Computed values

| Formula | Symmetry | Theory | Remark | Highest phonon wavenumber at q = 0 (without LO–TO splitting) [cm^-1] |
|---|---|---|---|---|
| NiPd5 | No. 65 | EAM (force field) | without LO-TO splitting | 223 |
| BiInSb2S6 | Imm2 | r2SCAN meta-GGA | without LO-TO splitting | 274 |